Computed values

| crystal | system | functional | remark | result |
|---|---|---|---|---|
| wurtzite Al0.67Sc0.33N(0001) film sandwiched between two Pt(111) electrodes under short-circuit boundary conditions | 8 cation planes thick, ordered alloy with zigzag chains of the rarer cation, fcc Pt strained to fit the film, abrupt single-domain model, polarized from bottom to top, with one added N atom in the bottom electrode, one per 55 Å², neutral cell, planes counted from the interface that the polarization points away from | r2SCAN+rVV10 | not checked against measurements | mean cation Bader charge in cation plane 7 2.23 e; mean cation Bader charge in cation plane 8 2.19 e |
| a shorted capacitor of tetragonal (P4mm) PbZr0.5Ti0.5O3 (001) between V(001) electrodes | 16 cation planes thick, ending in (Zr,Ti)O2 below and PbO above, ordered alloy, bcc V strained to fit the film, single domain, polarized toward the top interface, planes counted from the interface that the polarization points away from | r2SCAN+rVV10 | not checked against measurements; the electrode is strained by up to 5.3% | mean cation Bader charge in cation plane 7 2.45 e; mean cation Bader charge in cation plane 8 1.40 e; mean cation Bader charge in cation plane 9 2.45 e; mean cation Bader charge in cation plane 10 1.40 e; mean cation Bader charge in cation plane 11 2.45 e; mean cation Bader charge in cation plane 12 1.40 e |